crystal, symmetry, case, functional, result
AsCr2Ga, "P21, no. 4", under +6.75% shear between [100] and [010], PBEsol, mean distance to the nearest neighbour 2.386 Å; shortest distance from Ga to its first shell of neighbours 2.412 Å; longest distance from Ga to its first shell of neighbours 3.041 Å
S5TaV, "Pm, no. 6", 3 GPa, PBEsol, density of states within about 0.2 eV of the Fermi level 0.442 states/eV per atom
Al2Bi2Cd, "Cmmm, no. 65", -, MACE-MPA-0 (machine-learned potential), lowest optical phonon at the zone centre (negative if imaginary) -25.87 cm⁻¹
diamond cubic Si, "Fd-3m, no. 227", -, PET-OMat-S (machine-learned potential), energy relative to the β-tin structure -308.3 meV/atom